| compound | symmetry | case | functional | result |
|---|---|---|---|---|
| Cd1 Ni1 Pb1 Pt1 | No. 216 | - | DFT-HSE06 | lowest zone-center optical phonon frequency (negative if imaginary) 66.34 1/cm |
| Al1 B2 N3 | No. 8 | at 12 gigapascals | DFT (LDA) | calculated bandgap 2.53 eV |
| Au4 Mn1 Sc1 | No. 123 | - | DFT (LDA) | total magnetic moment per atom 0.63 Bohr magnetons per atom |
| Ge1 Sn3 Zr4 | No. 215 | - | DFT-PBEsol | E$_f$ 0.56 eV/atom |